Computed values

Al1 As1 Ga2 P2 in P3m1 was studied in DFT-r2SCAN, where its hole mass (harmonic mean over directions) equals 0.215 m_e, its shear modulus (Hill average) equals 52.45 GPa, its Young's modulus (Hill average) equals 130.1 GPa, its elastic constant C11 equals 162.9 GPa and its elastic constant C12 equals 48.97 GPa.
Ge1 Mg1 O3 Zn1 in P3m1 was studied in DFT (LDA), where its hole mass (harmonic mean over directions) equals 2.966 m_e.
Within DFT-r2SCAN, Cd2 O6 Sn1 Ti1 in R3 ((0001) in-plane biaxial strain of +1%) (remark: doubtful) is found to have a hole mass (harmonic mean over directions) of 1.461 m_e.
Within DFT-PBEsol, In1 N5 Sc3 Y1 in R3m is found to have a hole mass (harmonic mean over directions) of 0.402 m_e.
Al1 Ga2 In3 P6 in Cm (uniaxial ε_[100] = +2%, ε_⊥ = 0) was studied in DFT-r2SCAN, where its hole mass (harmonic mean over directions) equals 0.229 m_e, its energy relative to the unstrained cell equals 4.134 meV/atom and its uniaxial stress, positive in tension equals 2.948 GPa.
O8 Sc1 Ta2 Y1 in C2 ([100]–[010] shear strain: +4.5%) was studied in DFT (LDA) (remark: doubtful), where its hole mass (harmonic mean over directions) equals 2.105 m_e.
Within mBJ, Hf3 O8 Zr1 in I-42m (-3% uniaxial deformation along [001]) (remark: doubtful) is found to have a hole mass (harmonic mean over directions) of 1.605 m_e.
Within PBE+D3(BJ), B1 rubidium bromide is found to have a hole mass (harmonic mean over directions) of 1.387 m_e.
Within DFT-r2SCAN, BaCa3Al2Nb2O12 in I4mm (remark: doubtful) is found to have a hole mass (harmonic mean over directions) of 1.393 m_e.
K1 O6 Ti2 Y1 in P4/mmm was studied in WC (remark: doubtful), where its hole mass (harmonic mean over directions) equals 1.125 m_e.
Experiment gives AlAs (F-43m) a shear modulus of 44 GPa and a Young's modulus of 116 GPa. Within DFT-PBE, wurtzite aluminum arsenide in P63mc is found to have a hole mass (harmonic mean over directions) of 0.274 m_e, a shear modulus (Hill average) of 38.42 GPa, a Young's modulus (Hill average) of 96.85 GPa, an elastic constant C11 of 123.8 GPa and an elastic constant C12 of 45.29 GPa.
Within DFT-PBE, Mg1 O4 Zn3 in Pmm2 (+1.6% uniaxial deformation along [100]) (remark: doubtful) is found to have a hole mass (harmonic mean over directions) of 0.623 m_e.
Cl1 F1 Pb1 in P63/mmc (-1% uniaxial deformation along [0001]) was studied in DFT-PBE, where its hole mass (harmonic mean over directions) equals 1.032 m_e, its energy relative to the unstrained cell equals 0.274 meV/atom and its uniaxial stress, positive in tension equals -0.329 GPa.
Within PBEsol+D3, CaCd2As2 in P-3m1 (-0.5% biaxial strain in the (0001) plane) is found to have a hole mass (harmonic mean over directions) of 0.092 m_e, an energy relative to the unstrained cell of 0.449 meV/atom and a mean in-plane stress, positive in tension of -0.651 GPa.
S1 Se2 Te1 Zn4 in Pm ((010) biaxial strain, ε_∥ = +1.5%, ε_⊥ = 0) was studied in PBE+D4, where its hole mass (harmonic mean over directions) equals 0.232 m_e.
Within DFT (LDA), Al2O3 (aluminium oxide) in R-3 (+2% uniaxial deformation along [0001]) is found to have a hole mass (harmonic mean over directions) of 2.091 m_e.
Within PBE+D3(BJ), Be2 C1 Li2 Se1 in P4mm is found to have a hole mass (harmonic mean over directions) of 0.706 m_e, a shear modulus (Hill average) of 55.32 GPa, a Young's modulus (Hill average) of 136.5 GPa, an elastic constant C11 of 234.7 GPa and an elastic constant C12 of 15.46 GPa.
F12 Hf1 Sn1 Tl4 in P-3m1 was studied in DFT (LDA) (remark: doubtful), where its hole mass (harmonic mean over directions) equals 2.002 m_e.
Nb1 O10 Ta3 in Pm ((001) biaxial strain, ε_∥ = +3.6%, ε_⊥ = 0) was studied in DFT-r2SCAN (remark: doubtful), where its hole mass (harmonic mean over directions) equals 5.225 m_e.
Al4 As1 P2 Sb1 in Cm (+1.5% uniaxial deformation along [010]) was studied in PBE+D3, where its hole mass (harmonic mean over directions) equals 0.254 m_e.
Within DFT-r2SCAN, ZrSiO4 (zirconium orthosilicate) in P2 (remark: doubtful) is found to have a hole mass (harmonic mean over directions) of 2.305 m_e.
Within DFT-r2SCAN, Al2 Mg1 O6 Si1 in P-3m1 ((0001) in-plane biaxial strain of -1.5%) is found to have a hole mass (harmonic mean over directions) of 1.254 m_e.
Mg2 O5 Zn3 in R3m (-3% uniaxial deformation along [0001]) was studied in PBEsol+D3, where its hole mass (harmonic mean over directions) equals 0.820 m_e, its energy relative to the unstrained cell equals 5.324 meV/atom and its uniaxial stress, positive in tension equals -4.750 GPa.
YPb2TaO6 in Amm2 was studied in DFT-PBE, where its hole mass (harmonic mean over directions) equals 0.765 m_e.
O5 Sb1 Ta1 in P2/m was studied in DFT (LDA), where its hole mass (harmonic mean over directions) equals 1.454 m_e.
Within SCAN, Cs1 I2 Tl1 in P-3m1 is found to have a hole mass (harmonic mean over directions) of 1.211 m_e.
Within PBE+D3(BJ), Au1 Cl4 Ga1 in C2/m (remark: doubtful) is found to have a hole mass (harmonic mean over directions) of 3.217 m_e.
A free-standing 2D crystal of Mo1 Te4 W1 was studied in DFT-r2SCAN, where its hole mass (harmonic mean over directions) equals 0.491 m_e.
Within optB88-vdW, Mo2 S3 Se5 W2 in Cm ((100) in-plane biaxial strain of +1%) is found to have a hole mass (harmonic mean over directions) of 0.793 m_e.
BaSrTi2O6 (BST50) in Pmm2 was studied in DFT-PBE (remark: doubtful), where its hole mass (harmonic mean over directions) equals 1.252 m_e.
ScNbO4 (scandium niobate) in Cmmm was studied in AM05, where its hole mass (harmonic mean over directions) equals 2.175 m_e.
Ga3Al2P4As in Cm (+1% uniaxial strain along [001]) was studied in DFT (LDA), where its hole mass (harmonic mean over directions) equals 0.237 m_e.